Computed values

[HSE06] Sc4In3N7 (R3m), -3% uniaxial strain parallel to [0001]: calculated smallest valence-to-conduction band gap at the same k-point = 2.605 eV